DFT results

At the PBEsol ΔSCF on r2SCAN+rVV10 geometries level, a C atom (bonded to H, N and 2 C; C-N 1.46 Å, C-C 1.52 to 1.53 Å) of gaseous 1,3-diisopropyltriazene (Htriaz) (free gas-phase molecule) shows a C 1s XPS binding energy on the vacuum scale with single-line experimental calibration of 291.78 eV and a C 1s CLS relative to C coordinated to 4 H in an isolated CH₄ molecule of 0.94 eV. At the HSE level, carbon-site oxygen next to silicon-site phosphorus in 4H-silicon carbide (most stable configuration of each charge state) (remark: not checked against measurements) shows a (+2/+1) charge transition level above the VBM at -1.5% hydrostatic volume change of 0.920 eV, a (+2/+1) charge transition level above the VBM at +1.5% hydrostatic volume change of 0.884 eV, an ε(+2/+1) − E_VBM at -2% biaxial (001) strain of 0.854 eV, an ε(+2/+1) − E_VBM at +2% biaxial (001) strain of 0.760 eV, a Fermi level above EV at which the stable charge state changes between +2 and +1, for the lowest-energy defect orientation at -1% strain under uniaxial stress along [100] of 0.823 eV and a Fermi level above EV at which the stable charge state changes between +2 and +1, for the lowest-energy defect orientation at +1% strain under uniaxial stress along [100] of 0.844 eV. According to B2GP-PLYP-D3(BJ)//ωB97X-D3(BJ), the formation of the CF₂ICFI⁺/F⁻ ion pair in electron collisions with free CF₂ICF₂I molecules (parent molecule: tetrafluoro-1,2-diiodoethane) (remark: not checked against measurements) has a thermochemical reaction threshold ΔE(0 K) of 9.40 eV. At the scalar-relativistic r2SCAN level, an isolated pair of neutral Sb and Pt atoms (lowest electronic state found, the interaction energy over the bare nuclei's repulsion) (remark: not checked against measurements) shows a φ(r = 0.9 Å) of 0.00794, a φ(r = 1 Å) of 0.00559 and a φ(r = 1.1 Å) of 0.00395. At the r2SCAN+rVV10 level, palladium (111) surface, bare before adsorption, with 5.1 × 10¹⁴ H atoms/cm² adsorbed (0.79 nm² surface cell) (remark: its electronic state is in doubt; r2SCAN+rVV10's magnetism here may be an artefact) shows an average Bader charge of added H at an fcc hollow site, bonded to 3 Pd of -0.11 e and a d_avg(H–Pd) for fcc-hollow H adatoms each bound to 3 Pd of 1.794 Å. According to r2SCAN+rVV10, wurtzite GaN with Sc on 25% of the cation sites, with the dopants filling adjacent basal planes in turn (stress-free, Ga36Sc12N48 cell) has an average QTAIM atomic charge of Sc of 1.85 e, an average QTAIM atomic charge of Ga of 1.65 e and an average QTAIM atomic charge of N of -1.70 e. According to RPBE ΔSCF on r2SCAN+rVV10 geometries, a Br atom (bonded to Hf, and to Ru of the surface) of intact adsorbed HfBr4 on Ru(0001) surface with a 1/4 ML p(2×2) oxygen adlayer in hcp hollow sites (coverage = 0.99/nm2) (remark: not checked against measurements; partly dissociated, with a bond stretched by over 18%; a bond of the surface opens) has a Br 3d5/2 binding energy plus the adsorbate-free surface's work function minus the 3d5/2 binding energy of Br bonded to Hf in gaseous HfBr₄ of -1.98 eV. At the r2SCAN-D4//PBE0-D3(BJ) level, the gas-phase reaction SiMeCl3 + H2O → SiMeCl2(OH) + HCl shows an enthalpy change of the reaction at 298 K of -17.7 kJ/mol. According to r²SCAN, the 11 non-hydroxyl O atoms (those within 4 Å of the defect) at interstitial H (charge +1; as a hydroxyl; nearest metals In at 2.7 Å, Ga at 2.7 Å, In at 2.7 Å, Ga at 2.8 Å and In at 2.9 Å) in amorphous In-Ga mixed oxide with a molar In-to-Ga ratio of 1:1 (remark: not checked against measurements; a learned potential made the glass; includes a lasting rearrangement of the glass; without the cell's charged background, about 0.2 eV higher per unit of positive charge) has an initial-state contribution to the mean oxygen 1s binding-energy shift from the same atoms in the absence of the defect of 0.12 eV. According to r2SCAN-D4//ωB97X-D3(BJ), the gas-phase dissociative ionization e⁻ + AlMe(OH2) → AlMe⁺ + H2O + 2 e⁻ (remark: not checked against measurements) has a thermochemical reaction threshold ΔE(0 K) of 7.90 eV. At the ωB97M-V//ωB97X-D3(BJ) level, gaseous MnCl2⁺ (cation of: manganese dichloride) shows a multiplicity of the electronic ground state of 5. According to RPBE//rev-vdW-DF2, the RuCl₂(CO)₃ + AlH₂ → RuCl(CO)₃ + AlH₂Cl reaction with all species adsorbed on Al-terminated RuAl(100) (remark: this method puts whole depositions too far uphill) has a reaction energy for separately adsorbed reactants and products of -0.69 eV. According to rev-vdW-DF2, the reaction H2* → 2 H* on Mo(110) precovered with 2.7 N(CH3)2 per nm² (1.12 nm² cell) (remark: this method missed its lab check on clean surfaces' barriers; the top lies below the separated reactants or products) has an activation energy of the reverse reaction from the separately adsorbed products of 1.10 eV, an energy of the activated complex relative to the reactant in the gas phase of -0.41 eV and a transition-state energy relative to that on the clean surface, both referenced to the gas phase of -0.08 eV. At the rev-vdW-DF2 level, TaBr₃/Al₃Ta(110) (Al-terminated) shows a shortest Ta-Ta bond length at the adsorbate/surface interface of 2.66 Å, a shortest adsorbate-to-substrate Ta–Al bond distance of 2.75 Å, a shortest adsorbate-to-substrate Br–Al bond distance of 2.51 Å and a longest intra-adsorbate Ta-Br bond length of 2.78 Å. According to rev-vdW-DF2, an antiparallel bilayer of MgCl2 on H-MoTe2 in AbA CbA stacking (stacking listed bottom to top, anions in uppercase, layers strained to a common in-plane lattice constant) (remark: not checked against measurements; sensitive to the choice of valence shells) has a stacking energy relative to AbA BaC of 6.38 meV per unit cell and a vertical separation between the closest atomic planes of neighboring layers of 3.447 Å. According to r2SCAN+rVV10, a surface O atom (bonded to 2 Hf, and to Hf of the adsorbate; 0.7 Å below the adsorbate-free surface's top heavy atom) beside the adsorbed product of the step O-H* + O-Hf(NMe2)3* → (O)2Hf(NMe2)2* + HNMe2 (earlier: Hf(NMe2)4 binds at O-H and loses NMe2 as HNMe2) on hydroxylated m-HfO₂(1̄11) with terminal and bridging OH coverages of 2.3 and 2.3 nm⁻² (coverage = 0.76/nm2) (remark: the product may have lower forms) has a minimum bond distance r_min(O–Hf) of 2.03 Å, a largest bonded O–Hf distance of 2.15 Å and an O–Hf bond length to the adsorbate of 2.05 Å. At the LAK on r2SCAN geometries level, an O atom (bonded to 3 In and 1 Zn; 2.59 Å from the defect) at an O vacancy holding one H (charge +1; as H on metal; the missing O was bonded to 4 In and 1 Zn; nearest metals Zn at 1.9 Å, In at 2.4 Å, In at 2.6 Å, In at 2.8 Å and In at 2.8 Å) in amorphous In-Zn oxide (In:Zn = 5:1) (remark: such values missed their lab check; a learned potential made the glass) shows a ¹⁷O C_Q of 3.35 MHz. At the ωB97M-V//ωB97X-D3(BJ) level, the fragmentation of gaseous GeF(OH)₃⁺ to Ge(OH)₃⁺ and a neutral F atom (remark: not checked against measurements) shows a ΔE of dissociation at 0 K of 1.74 eV. According to B2GP-PLYP-D3(BJ)//ωB97X-D3(BJ), the gas-phase dissociative ionization e⁻ + Ge(CH2Ph)Cl3 → GeCl3 + CH2Ph⁺ + 2 e⁻ (remark: not checked against measurements) has a thermochemical reaction threshold ΔE(0 K) of 10.05 eV. According to r²SCAN, In₅Bi₃ (space group I4/mcm) (r2SCAN-relaxed structure) (remark: without dispersion, so weakly bound layers or chains may lie too far apart) has an average carrier speed at the Fermi level of 6.35 ×10⁵ m/s. At the scalar-relativistic CCSD(T) level, a neutral Ru atom interacting with a neutral Pt atom in vacuum (lowest-energy electronic solution found, vs. two non-interacting atoms) (remark: not checked against measurements; lacks spin-orbit coupling, which matters here) shows an interatomic potential at 1.8 Å of 1.822 eV and an interatomic potential at 2 Å of -2.103 eV. At the PBEsol ΔSCF on r2SCAN geometries level, yttrium-site antimony in bixbyite yttrium oxide (charge -2, on the Y site with 6 O at 2.25 to 2.33 Å, atom: Sb with 3 O at 2.11 to 2.54 Å, part of the defect) (remark: such values missed their lab check, which had only other elements) shows a Sb 3d BE shift referenced to the antimony-on-yttrium defect with charge +2 of -3.19 eV. According to LC-ωPBE-D3(BJ)/SMD//B3LYP-D4, hydrolysis of Si(NH₂)₃–N(CH₃)SiH₃ (a cluster mimicking SiCN) at the Si–N bond promoted by H₃PO₄(aq) (extra explicit waters: 3, etchant: 1 M, mechanism: associative) (remark: this method missed its lab check; in ωB97M-V/SMD it lies below a neighboring minimum, so is no barrier from that side) has a Gibbs energy at 25 °C of transition state 5 (2 hydrogen transfers) with respect to the infinitely separated reactants of -70.4 kJ/mol, a Gibbs energy of the seventh transition state relative to the separated reactants (H transfer, 25 °C) of -56.8 kJ/mol and a Gibbs energy of the eighth transition state relative to the separated reactants (H transfer, 25 °C) of -54.5 kJ/mol. At the RPBE//r2SCAN+rVV10 level, the etch step HF(g) → F (on 1 Ti) + H (on 1 O) (HF splitting its H-F bond, starting over Ti and O) on anatase TiO₂(101) without adsorbates (1.16 nm² surface cell) (remark: not checked against measurements) shows a ΔE_ads before reaction (negative if bound) of -0.21 eV and a ΔE_rxn (separated reactants → product) of -0.68 eV. According to optB88-vdW//r2SCAN+rVV10, the reaction [C5H7O2]* + HfCl4 → Cl* + [C5H7O2]HfCl3* at a full inhibitor layer of acetylacetone (enol) (bound by Hacac + OH* → C5H7O2* + H2O; 3.6 per nm²) on a-Al₂O₃ with a surface OH coverage of 7.2 per nm² (1.11 nm² supercell) (remark: not checked against measurements; a product has no bond to the surface, and might desorb; one patch of a glass that a learned potential made; the slab has a lower form) has a reaction energy from the separated reactants to the adsorbed products of -1.96 eV. According to LDA, antiparallel (AP) bilayer HfS₂ at 50% of the sliding displacement from AbC/AcB to AbC/BaC (compressive normal stress of 4 GPa across the layers, letters run bottom to top, capital letters denote anions) (remark: not checked against measurements) has a stacking energy (enthalpy) referenced to AbC AcB of 31.29 meV per unit cell and a vertical separation between the closest atomic planes of neighboring layers of 2.646 Å. At the LDA on r2SCAN+rVV10 geometries level, O in place of N at the 180° domain wall on (21-30) in wurtzite GaN (an IDB* with a kink every 2½ cells, whose step moves those kinks, charge +1, one defect per 87 Å² of wall) (remark: not checked against measurements; uncorrected for its images' field, which can attract the wall) shows a defect–domain-wall binding energy (positive = attractive) of 0.197 eV and a magnitude of the defect energy difference between the two domains of 0.000 eV. According to TASK on r2SCAN geometries, GaN (P63mc) with Be on 2.08% of the Ga sites (9.2×10²⁰ cm⁻³) (periodic array of neutral dopants, at the undoped r2SCAN lattice, no spin-orbit coupling) (remark: not checked against measurements) has a doping-induced valence band edge shift (aligned at the host cores) of 0.061 eV, a band-unfolding weight of the VBM state of 97 %, a projection of the VBM state onto Be of 0.3 %, a CBM energy of the doped crystal relative to the pristine CBM, after alignment at the host cores of 0.068 eV, a retained spectral weight at the conduction band minimum (CBM) of 100 % and a Be share of the CB edge of 0.3 %. According to ωB97X-D3(BJ), an intermediate of the gas-phase reaction Hf(N(CH3)2)3Cp + SiH(NH2)3 → HfH(N(CH3)2)2Cp + Si(NH2)3(N(CH3)2) (singlet, with both the old and the new bonds; second reactant: a molecular model of a hydride on nitride; surface modeled: silicon nitride) has an entropy relative to the separated reactants at 298 K and 1 bar of -247.1 J/(mol K), a Hf···N separation in the additional bonding contact between the reactants of 2.39 Å, a Hf-N Mayer bond order (extra bond between the reactants) of 0.47, a Hf···Si separation in the additional bonding contact between the reactants of 2.88 Å, a Hf-Si Mayer bond order (extra bond between the reactants) of 0.25 and a sum of Hirshfeld charges on the atoms of the first reactant of -0.01 e. According to HSE, Si on Mo's site in a stack of monoclinic HfO2(010) between Mo(110) electrodes with 5.6 more O per nm² (interface 1, first electrode layer from the oxide, 9 molybdenum and 2 oxygen neighbours, N = 9.4×10¹³ cm⁻²) (remark: one site in one model; includes another atom's leaving its site; another form of the defect shifts it differently; includes a wider rearrangement of the stack; only its sign was checked against measurements) has a shift of the metal/oxide barrier for electrons (positive toward higher effective work function) of 0.01 eV. According to r2SCAN-D4//ωB97X-D3(BJ), the gas-phase electron-impact dissociative ionization SiFClBr + e⁻ → Cl⁺ + SiFBr + 2e⁻ (remark: not checked against measurements) has a thermochemical reaction threshold ΔE(0 K) of 16.12 eV. At the unimolecular rate theory on ωB97M-V//PBE0-D3(BJ) level, gaseous Ti(CH3CH(CH3)O)4 (partial pressure 10 Pa in 100 Pa of N₂) (remark: this method missed its lab check on main-group rates) shows a log10 of the total first-order rate constant for one-step unimolecular decomposition, in s⁻¹, at 100 °C of -12.9, a log10 of the total first-order rate constant for one-step unimolecular decomposition, in s⁻¹, at 200 °C of -7.2, a log10 of the total first-order rate constant for one-step unimolecular decomposition, in s⁻¹, at 300 °C of -3.5, a log10 of the total first-order rate constant for one-step unimolecular decomposition, in s⁻¹, at 400 °C of -0.9 and a thermal decomposition temperature, defined by k = 0.01 s⁻¹ for total one-step unimolecular decomposition of 355 °C.